DFT results

Within r²SCAN-D4//PBE0-D3(BJ), the gas-phase reaction Ga(NEtMe) → GaH + MeN=CHMe (remark: not checked against measurements) is found to have a reaction enthalpy at 298 K of 165.1 kJ/mol.
Within PBE0-D3(BJ)//ωB97X-D3(BJ), the ligand-exchange pathway from MoCl5 + Si2H6 to MoHCl4 + SiH3SiH2Cl in the gas phase (remark: not checked against measurements) is found to have a reaction enthalpy at 298 K of -27.8 kJ/mol.
the ligand-exchange pathway from Pt(CH3)2(CO)2 + AlCl3 to Pt(CH3)Cl(CO)2 + Al(CH3)Cl2 in the gas phase was studied in CCSD(T)//ωB97X-D3(BJ) (remark: not checked against measurements), where its reaction enthalpy at 298 K equals 44.1 kJ/mol.
Within ωB97M(2)//PBE0-D3(BJ), the gas-phase reaction PH2(NiPr2) → PH3 + iPrN=CMe2 (remark: not checked against measurements) is found to have a reaction enthalpy at 298 K of 48.1 kJ/mol.
Within ωB97M-V//ωB97X-D3(BJ), the gas-phase reaction MoOCl4 + HOSiH2OSiH2OH → MoO(OSiH2OSiH2OH)Cl3 + HCl (second reactant: a molecular model of a pair of neighbouring silanols; surface modeled: silica) (remark: not checked against measurements; the new group bends back onto the metal, which a surface may not allow) is found to have a reaction enthalpy at 298 K of -66.1 kJ/mol, a Gibbs energy of reaction at 100 °C and 1 bar of -46.4 kJ/mol, a Gibbs energy of reaction at 200 °C and 1 bar of -41.6 kJ/mol, a Gibbs energy of reaction at 300 °C and 1 bar of -37.0 kJ/mol and a Gibbs energy of reaction at 400 °C and 1 bar of -32.5 kJ/mol.
Within ωB97M-V//ωB97X-D3(BJ), the gas-phase abstraction TaI5 + SiCl3 → TaI4 + SiCl3I (remark: this method missed its lab check on transition metals' reaction enthalpies; strong spin-orbit coupling is left out) is found to have a reaction enthalpy at 298 K of -150.6 kJ/mol, a Gibbs energy of reaction at 100 °C and 1 bar of -154.5 kJ/mol, a Gibbs energy of reaction at 200 °C and 1 bar of -155.6 kJ/mol, a Gibbs energy of reaction at 300 °C and 1 bar of -156.6 kJ/mol and a Gibbs energy of reaction at 400 °C and 1 bar of -157.7 kJ/mol.
Within CCSD(T)//PBE0-D3(BJ), the gas-phase reaction SH2 → S + H2 (remark: not checked against measurements) is found to have a reaction enthalpy at 298 K of 291.2 kJ/mol.
Within r²SCAN-D4//ωB97X-D3(BJ), the gas-phase reaction CoCp(CO) + Si(OH)(OSiH3)3 → CoH(OSi(OSiH3)3)Cp(CO) (second reactant: a molecular model of a lone silanol; surface modeled: silica) (remark: not checked against measurements) is found to have a reaction enthalpy at 298 K of -32.8 kJ/mol.
the gas-phase reaction HF + Si(OCH3)(OSiH3)3 → Si(OH)(OSiH3)3 + CH3F (second reactant: a molecular model of a methoxy group; surface modeled: silica) was studied in CCSD(T)//ωB97X-D3(BJ) (remark: not checked against measurements), where its reaction enthalpy at 298 K equals 2.4 kJ/mol.
the gas-phase reaction Ti(N(CH3)2)2Cl2 → Ti(N(CH3)2)2Cl + Cl was studied in CCSD(T)//PBE0-D3(BJ) (remark: not checked against measurements), where its reaction enthalpy at 298 K equals 448.7 kJ/mol.
the oxidative addition Ru(CH2CHCHCH2)(CO)2(g) + SiH2Cl2(g) → RuH(CH2CHCHCH2)(SiHCl2)(CO)2(g) was studied in ωB97M-V//ωB97X-D3(BJ) (remark: this method missed its lab check on transition metals' reaction enthalpies; a species has a lower, rearranged form; the path may end in a higher isomer of the product), where its reaction enthalpy at 298 K equals -127.2 kJ/mol, its Gibbs energy of reaction at 100 °C and 1 bar equals -57.2 kJ/mol, its Gibbs energy of reaction at 200 °C and 1 bar equals -37.9 kJ/mol, its Gibbs energy of reaction at 300 °C and 1 bar equals -18.7 kJ/mol and its Gibbs energy of reaction at 400 °C and 1 bar equals 0.3 kJ/mol.
Within CCSD(T)//PBE0-D3(BJ), the gas-phase reaction TiCp(OMe)3 + HF → TiCpF(OMe)2 + MeOH (remark: not checked against measurements) is found to have a reaction enthalpy at 298 K of -38.9 kJ/mol.
the gas-phase reaction Zr(OtBu)4 → Zr(OH)(OtBu)3 + Me2C=CH2 was studied in PBE0-D3(BJ) (remark: not checked against measurements), where its reaction enthalpy at 298 K equals 79.9 kJ/mol and its reaction entropy at 298 K and 1 bar equals 181 J/(mol K).
Within ωB97M-V//ωB97X-D3(BJ), the silylation channel of the gas-phase SiH2Cl2 + SiHCl3 reaction leading to SiH2ClSiCl3 + HCl (remark: not checked against measurements) is found to have a reaction enthalpy at 298 K of 101.2 kJ/mol, a Gibbs energy of reaction at 100 °C and 1 bar of 105.0 kJ/mol, a Gibbs energy of reaction at 200 °C and 1 bar of 106.7 kJ/mol, a Gibbs energy of reaction at 300 °C and 1 bar of 108.3 kJ/mol and a Gibbs energy of reaction at 400 °C and 1 bar of 110.0 kJ/mol.
the oxidative addition Pt(CH2CHCH2)2(g) + Si2H6(g) → Pt(CH2CHCH2)2(SiH3)2(g) was studied in ωB97M-V//ωB97X-D3(BJ) (remark: this method missed its lab check on transition metals' reaction enthalpies), where its reaction enthalpy at 298 K equals -78.4 kJ/mol, its Gibbs energy of reaction at 100 °C and 1 bar equals -16.9 kJ/mol, its Gibbs energy of reaction at 200 °C and 1 bar equals -0.1 kJ/mol, its Gibbs energy of reaction at 300 °C and 1 bar equals 16.7 kJ/mol and its Gibbs energy of reaction at 400 °C and 1 bar equals 33.4 kJ/mol.
Within r²SCAN-D4//PBE0-D3(BJ), the gas-phase reaction SiH3CH2CHCH2 → CH3CHCH2 + SiH2 (remark: not checked against measurements) is found to have a reaction enthalpy at 298 K of 242.8 kJ/mol.
Within r²SCAN-D4//PBE0-D3(BJ), the gas-phase reaction Co(Me-amd)2 → Co(Me-amd)(CH3) + CH3NCNCH3 (Me-amd: N,N'-dimethylacetamidinate) (remark: not checked against measurements; a ground state's spin is unsure) is found to have a reaction enthalpy at 298 K of 226.3 kJ/mol.
the gas-phase reaction BEtCl2 → BHCl2 + C2H4 was studied in PBE0-D3(BJ) (remark: not checked against measurements), where its reaction enthalpy at 298 K equals 160.4 kJ/mol and its reaction entropy at 298 K and 1 bar equals 148 J/(mol K).
the gas-phase reaction SiH3(NHMe) → SiH2 + MeNH2 was studied in r²SCAN-D4//PBE0-D3(BJ) (remark: not checked against measurements), where its reaction enthalpy at 298 K equals 290.8 kJ/mol.
the gas-phase reaction Sr(NEt2)2 → SrH(NEt2) + EtN=CHMe was studied in PBE0-D3(BJ) (remark: not checked against measurements), where its reaction enthalpy at 298 K equals 164.4 kJ/mol and its reaction entropy at 298 K and 1 bar equals 188 J/(mol K).
Within PBE0-D3(BJ)//ωB97X-D3(BJ), the silylation channel of the gas-phase MoOF4 + SiH4 reaction leading to MoO(SiH3)F3 + HF (remark: not checked against measurements) is found to have a reaction enthalpy at 298 K of 84.6 kJ/mol.
the gas-phase reaction Al(CH3CH(CH2)CH3)2(CH2CHCH2) → Al(CH3CH(CH2)CH3)2 + CH2CHCH2 was studied in ωB97M(2)//PBE0-D3(BJ) (remark: not checked against measurements), where its reaction enthalpy at 298 K equals 292.3 kJ/mol.
Within ωB97M(2)//PBE0-D3(BJ), the gas-phase reaction Zn(OEt)2 + H2O → Zn(OH)(OEt) + EtOH (remark: not checked against measurements) is found to have a reaction enthalpy at 298 K of -1.6 kJ/mol.
Within CCSD(T)//PBE0-D3(BJ), the gas-phase reaction AlMeCl2 + NH3 → AlMeCl(NH2) + HCl (remark: not checked against measurements) is found to have a reaction enthalpy at 298 K of 59.6 kJ/mol.